DFT results

crystal & symmetry & case & functional & remark & smallest eigenvalue of the on-site force-constant matrix of Be [eV/Å²] & on-site force constant of Be along the intermediate principal axis [eV/Å²] & on-site spring constant k$_{max}$ of beryllium in the direction of greatest stiffness [eV/Å²] \\
\hline
C & Fd-3m & Be on C's site, charge +1, 3 unpaired electrons & HSE & from a small supercell, whose images affect the defect strongly & 18.8 & 19.4 & 19.4 \\